Calculated properties

Within r²SCAN, AlB2-type ZrB2 (remark: without LO-TO splitting) is found to have an ω_max(Γ) of 769 1/cm.

La2TeSeHF [Imm2, No. 44] was studied in PET-MAD-S 1.6 (machine-learned potential), where its heat of formation equals -2.41 eV/atom.

Within GGA-PBEsol, ZrFe2Si2 [I4/mmm] is found to have a volume per atom of 13.4 Å3/atom.

MoPtCu [P-6m2, No. 187] was studied in SCAN+rVV10, where its heat of formation equals -0.23 eV/atom.

Within r²SCAN, Cu2GaAlOSe3 [P1, No. 1] (with the lattice vectors of Cu2InAlOSe3) is found to have a lowest Γ-point phonon frequency excluding acoustic modes (imaginary reported as negative) of 51.99 1/cm.

BeHg2Se2Te [Imm2, No. 44] was studied in PET-OMat-S (machine-learned potential) (remark: without LO-TO splitting), where its ω_max(Γ) equals 474 1/cm.

Within HSE, ordered Mg0.5Hg0.5SnP2 [I-4, No. 82] is found to have a calculated bandgap of 1.33 eV.

Within DFT-LDA, AgAl3As2Te2 [P-4m2, No. 115] (remark: without LO-TO splitting) is found to have an ω_max(Γ) of 375 1/cm.

NiTe2 [Pa-3, No. 205] was studied in r²SCAN, where its modulus of rigidity (Hill average) equals 37.09 GPa, its E_VRH equals 96.64 GPa, its elastic stiffness constant C11 equals 132.8 GPa, its elastic stiffness constant C12 equals 56.09 GPa, its elastic stiffness constant C44 equals 36.26 GPa and its ν_VRH equals 0.303.

ordered Ge0.125Si0.875 [P-4m2, No. 115] (-3% uniaxial strain parallel to [001]) was studied in r²SCAN, where its strain energy equals 7.478 meV atom⁻¹ and its stress along the uniaxial loading direction (positive for tension) equals -3.796 GPa.

Ba2ZrHfO6 [P4/mmm] was studied in GGA-PBEsol, where its lowest Γ-point phonon frequency excluding acoustic modes (imaginary reported as negative) equals 80.20 1/cm.

NiCu2Al4 [I4/mmm] was studied in MACE-MPA-0 (machine-learned potential), where its modulus of rigidity (Hill average) equals 47.94 GPa, its E_VRH equals 127.1 GPa, its elastic stiffness constant C11 equals 165.6 GPa, its elastic stiffness constant C12 equals 99.66 GPa, its elastic stiffness constant C13 equals 105.5 GPa and its elastic stiffness constant C33 equals 145.7 GPa.

Within PBEsol on HSE06 bands + spin-orbit coupling, ordered In0.5Ga0.5N [R3m, No. 160] is found to have a 300 K electron mobility averaged over x, y and z of 3061 cm² V⁻¹ s⁻¹, a mobility of electrons within the basal plane at T = 300 K of 3014 cm² V⁻¹ s⁻¹, a μ_n (∥ c, T = 300 K) of 3154 cm² V⁻¹ s⁻¹, a directionally averaged hole mobility at 300 K of 91.78 cm² V⁻¹ s⁻¹, a hole mobility within the (001) plane at 300 K of 119.8 cm² V⁻¹ s⁻¹ and an out-of-plane (c-axis) hole mobility at 300 K of 35.83 cm² V⁻¹ s⁻¹.

Within HSE, SrAg2S2 [I4_1/amd, No. 141] (-1% uniaxial strain parallel to [110]) is found to have a lowest Γ-point phonon frequency excluding acoustic modes (imaginary reported as negative) of 19.67 1/cm.

Within HSE, ordered Cs2CaTe1.5S0.5 [Cm, No. 8] ([001], [010] shear strain component = +4.5%) is found to have a calculated direct band gap of 3.246 eV.

Within GGA-PBEsol, KBTiO4 [I-4, No. 82] is found to have a volume per atom of 14.7 Å3/atom.